Simulation summary

* TiO2 (anatase, 16 f.u.) with V on 1 of the Ti sites and N on 1 of the O sites, stress-free Pm cell, most stable ordering found, in the frame of the ideal anatase cell with a ≤ b: LDA (remark: not checked against measurements; includes local shifts around the defects) mean polar displacement of Ti along a 0.000 Å, mean polar displacement of Ti along b 0.003 Å, mean polar displacement of Ti along c 0.002 Å, ionic polarization from formal charges 4.5 μC/cm²